Calculated properties

monoclinic Ni$_{5}$CoFe$_{6}$ [P2/m, no. 10], under 3 GPa | GGA-PBEsol | volume 10.6 Å³/atom
trigonal Al$_{5}$GaP$_{5}$N [P3m1, no. 156] | MS1 | volume 18.9 Å³/atom